Computed values

Te$_6$Ti$_2$Zr in P$\bar{3}$1m, trigonal, free-standing 2D crystal, 1L; SCAN+rVV10 (remark: doubtful); work function 4.94 eV
HfNbSn (001) surface in I4/mmm, tetragonal, thickness t = 15.2 Å; DFT-LDA; work function 4.36 eV